Calculations on the reaction Si-O + HCl → Si-Cl + H-O of one molecule with one Si-O bond in amorphous Si$_{40}$O$_{70}$ (SiOₓ, x = 1.75) (at one 1.65 Å bond picked for a low transition state, with the attacked Si bonded to 3 O and 1 Si, and the leaving O to 2 Si at an angle of 135° to the bond) with PBE0-D3(BJ) on r²SCAN+rVV10 geometries (remark: the glass is a bond-switching model) yield a theoretical E$_g$(Γ) before the molecule arrives of 6.54 eV, a theoretical E$_g$ (supercell, Γ, pre-reaction complex) of 6.55 eV, a theoretical supercell bandgap at the Γ point in the transition state of 6.59 eV and a theoretical Γ-point band gap of the product supercell of 6.60 eV.
With PBE0-D3(BJ) on r²SCAN+rVV10 geometries, we obtain for the reaction Hf-O + HCl → Hf-Cl + H-O of one molecule with one Hf-O bond in a-Hf$_2$Si$_2$O$_5$N$_2$ (at one 2.24 Å bond picked for a low transition state, with the attacked Hf bonded to 3 O and 2 N, and the leaving O to 1 Si and 2 Hf at angles of 110° and 112° to the bond) (remark: a learned potential made the glass; the molecule falls apart with no barrier; the attacked bond doesn't fully break) a theoretical Γ-point band gap of the product supercell of 4.88 eV.
Calculations on the reaction Si-N + HCl → Si-Cl + H-N of one molecule with one Si-N bond in amorphous Si4O5N2 (at one 1.62 Å bond picked for a low transition state, with the attacked Si bonded to 4 N, and the leaving N to 2 Si at an angle of 142° to the bond) with r²SCAN+rVV10 (remark: a learned potential made the glass; the attacked bond doesn't fully break) yield a theoretical supercell bandgap at the Γ point in the transition state of 4.49 eV and a theoretical Γ-point band gap of the product supercell of 4.57 eV.
Calculations on the reaction Si-H + CH3OH → Si-OCH3 + H2 of one molecule with one Si-H bond in amorphous SiC:H with a hydrogen content of 42 at.% (simulation cell Si$_{40}$C$_{44}$H$_{60}$) (at one 1.49 Å bond picked as typical, with the attacked Si bonded to 1 H and 3 C, and the leaving H to 1 Si) with r²SCAN+rVV10 (remark: the glass is a bond-switching model) yield a theoretical E$_g$(Γ) before the molecule arrives of 3.07 eV, a theoretical E$_g$ (supercell, Γ, pre-reaction complex) of 3.08 eV, a theoretical supercell bandgap at the Γ point in the transition state of 3.07 eV and a theoretical Γ-point band gap of the product supercell of 3.06 eV.
With PBE0-D3(BJ) on r²SCAN+rVV10 geometries, we obtain for the reaction Al-N + NH3 → Al-NH2 + H-N of one molecule with one Al-N bond in a-Al$_3$O$_3$N (at one 1.92 Å bond picked as typical, with the attacked Al bonded to 2 O and 2 N, and the leaving N to 4 Al at angles of 100°, 101° and 113° to the bond) (remark: a learned potential made the glass) a theoretical E$_g$(Γ) before the molecule arrives of 5.47 eV, a theoretical E$_g$ (supercell, Γ, pre-reaction complex) of 5.67 eV, a theoretical supercell bandgap at the Γ point in the transition state of 5.63 eV and a theoretical Γ-point band gap of the product supercell of 5.48 eV.
With PBE0-D3(BJ) on r²SCAN+rVV10 geometries, we obtain for the reaction Sr-O + HCl → Sr-Cl + H-O of one molecule with one Sr-O bond in a-SrTiO$_3$ (at one 2.48 Å bond picked as typical, with the attacked Sr bonded to 6 O, and the leaving O to 1 Ti and 3 Sr at angles of 99°, 110° and 149° to the bond) (remark: a learned potential made the glass) a theoretical E$_g$(Γ) before the molecule arrives of 5.25 eV.
With r²SCAN+rVV10, we obtain for the reaction S-S + H2O → S-OH + H-S of one molecule with one S-S bond in amorphous GeS2 (at one 2.05 Å bond picked as typical, with the attacked S bonded to 1 S and 1 Ge, and the leaving S to 1 S and 1 Ge at an angle of 101° to the bond) (remark: a learned potential made the glass; the highest of 2 saddles) a theoretical supercell bandgap at the Γ point in the transition state of 1.52 eV.
Calculations on the reaction Si-Si + HCl → Si-Cl + H-Si of one molecule with one Si-Si bond in amorphous SiOₓ with x = 1.5 (modelled as Si44O66) (at one 2.42 Å bond picked for a low product, with the attacked Si bonded to 2 O and 2 Si, and the leaving Si to 2 O and 2 Si at angles of 102°, 111° and 117° to the bond) with PBE0-D3(BJ) on r²SCAN+rVV10 geometries (remark: the glass is a bond-switching model; the highest of 3 saddles) yield a theoretical supercell bandgap at the Γ point in the transition state of 4.15 eV.
Calculations on the reaction Si-O + H2 → Si-H + H-O of one molecule with one Si-O bond in a-Al$_2$SiO$_5$ (at one 1.62 Å bond picked as typical, with the attacked Si bonded to 5 O, and the leaving O to 1 Si and 2 Al at angles of 93° and 132° to the bond) with PBE0-D3(BJ) on r²SCAN+rVV10 geometries (remark: a learned potential made the glass) yield a theoretical E$_g$(Γ) before the molecule arrives of 6.62 eV and a theoretical E$_g$ (supercell, Γ, pre-reaction complex) of 6.69 eV.
Calculations on the reaction Si-O + CH3OH → Si-OCH3 + H-O of one molecule with one Si-O bond in amorphous silicon oxycarbide with 9% C and no H (modelled as Si42C10O64) (at one 1.67 Å bond picked for a low transition state, with the attacked Si bonded to 4 O, and the leaving O to 2 Si at an angle of 158° to the bond) with PBE0-D3(BJ) on r²SCAN+rVV10 geometries (remark: the glass is a bond-switching model) yield a theoretical E$_g$(Γ) before the molecule arrives of 6.71 eV, a theoretical E$_g$ (supercell, Γ, pre-reaction complex) of 6.27 eV, a theoretical supercell bandgap at the Γ point in the transition state of 6.71 eV and a theoretical Γ-point band gap of the product supercell of 6.80 eV.
Calculations on the reaction Zr-O + HBr → Zr-Br + H-O of one molecule with one Zr-O bond in a-Zr$_2$Al$_2$O$_7$ (at one 2.03 Å bond picked for a low transition state, with the attacked Zr bonded to 7 O, and the leaving O to 1 Al and 2 Zr at angles of 104° and 129° to the bond) with PBE0-D3(BJ) on r²SCAN+rVV10 geometries (remark: a learned potential made the glass) yield a theoretical E$_g$(Γ) before the molecule arrives of 5.81 eV.
With r²SCAN+rVV10, we obtain for the reaction P-O + H2S → P-SH + H-O of one molecule with one P-O bond in BPSG with an atomic ratio B:P:Si = 3:2:14 (modeled as Si$_{28}$B$_6$P$_4$O$_{75}$) (at one 1.58 Å bond picked for a low transition state, with the attacked P bonded to 4 O, and the leaving O to 1 P and 1 Si at an angle of 131° to the bond) (remark: the glass is a bond-switching model) a theoretical E$_g$(Γ) before the molecule arrives of 5.71 eV, a theoretical E$_g$ (supercell, Γ, pre-reaction complex) of 4.75 eV and a theoretical Γ-point band gap of the product supercell of 5.42 eV.
Calculations on the reaction P=O + HCl → P(Cl)-OH of one molecule with one P=O bond in phosphosilicate glass with one P to eight Si (modelled as Si32P4O74) (at one 1.45 Å bond picked as typical, with the attacked P bonded to O at 1.45, O at 1.57, O at 1.57 and O at 1.58 Å, and the double bond's O to 1 P) with PBE0-D3(BJ) on r²SCAN+rVV10 geometries (remark: the glass is a bond-switching model) yield a theoretical E$_g$(Γ) before the molecule arrives of 7.93 eV, a theoretical E$_g$ (supercell, Γ, pre-reaction complex) of 7.22 eV, a theoretical supercell bandgap at the Γ point in the transition state of 6.53 eV and a theoretical Γ-point band gap of the product supercell of 6.89 eV.
With PBE0-D3(BJ) on r²SCAN+rVV10 geometries, we obtain for the reaction Hf-O + HBr → Hf-Br + H-O of one molecule with one Hf-O bond in a-HfSiO$_4$ (at one 2.17 Å bond picked as typical, with the attacked Hf bonded to 6 O, and the leaving O to 3 Hf at angles of 104° and 121° to the bond) (remark: a learned potential made the glass) a theoretical E$_g$(Γ) before the molecule arrives of 6.57 eV.
Calculations on the reaction Si-O + H2 → Si-H + H-O of one molecule with one Si-O bond in a-ZrSiO$_4$ (at one 1.59 Å bond picked for a low transition state, with the attacked Si bonded to 4 O, and the leaving O to 1 Si and 1 Zr at an angle of 126° to the bond) with PBE0-D3(BJ) on r²SCAN+rVV10 geometries (remark: a learned potential made the glass; the highest of 2 saddles; the attacked bond doesn't fully break) yield a theoretical supercell bandgap at the Γ point in the transition state of 5.19 eV.
With PBE0-D3(BJ) on r²SCAN+rVV10 geometries, we obtain for the reaction Si-N + CH3OH → Si-OCH3 + H-N of one molecule with one Si-N bond in a-Si$_2$N$_2$O (at one 1.74 Å bond picked for a low product, with the attacked Si bonded to 1 O and 3 N, and the leaving N to 3 Si at angles of 115° and 121° to the bond) (remark: a learned potential made the glass) a theoretical E$_g$(Γ) before the molecule arrives of 4.96 eV and a theoretical E$_g$ (supercell, Γ, pre-reaction complex) of 5.03 eV.